First-principles data

Calculations on the reaction SiH2Cl2(g) → SiH2Cl* + Cl* (dissociative adsorption; SiH2Cl goes to the Ge atom and Cl to the Si atom) at the two atoms of one dimer (bare Si and bare Ge) on otherwise H-passivated Si(001)-2×1 surface (2.36 nm² slab cell) with transition-state theory on RPBE//r2SCAN+rVV10 (remark: r2SCAN+rVV10 missed its lab check on barriers) yield a log10 of the number of barrier crossings per second per free site from the gas at 1 Torr, 400 °C of -1.8, a log10 of the number of barrier crossings per second per free site from the gas at 1 Torr, 600 °C of -1.1, a log10 of the number of barrier crossings per second per free site from the gas at 1 Torr, 800 °C of -0.6 and a log10 of the number of barrier crossings per second per free site from the gas at 1 Torr, 1000 °C of -0.2.
Calculations on the reaction H2O(g) → OH* + H* (dissociative adsorption) at the two atoms of one dimer (bare Si and bare Si) on otherwise chlorine-terminated Si(001)-2×1 surface (periodic cell with a 2.36 nm² cross section) with transition-state theory on HSE06-D3(BJ)//r2SCAN+rVV10 with a CCSD(T) cluster correction (remark: r2SCAN+rVV10 missed its lab check on barriers) yield a log10 of the number of barrier crossings per second per free site from the gas at 1 Torr and 800 °C of 4.8, a log10 of the number of barrier crossings per second per free site from the gas at 1 Torr and 1000 °C of 4.5, a log10 k for the surface reaction of the adsorbed reactant (k in s⁻¹, 400 °C) of 9.5, a log10 k for the surface reaction of the adsorbed reactant (k in s⁻¹, 600 °C) of 10.3, a log10 k for the surface reaction of the adsorbed reactant (k in s⁻¹, 800 °C) of 10.8 and a log10 k for the surface reaction of the adsorbed reactant (k in s⁻¹, 1000 °C) of 11.2.